Computed values

Task: estimate the HSE06 result for stannite Cu2ZnGeSe4 (I-42m).
Answer: theoretical band gap 0.88 eV
In the lab, Cu2ZnGeSe4 (phase not stated) shows a band gap of 1.57 eV (300 K, direct, average or recommended value).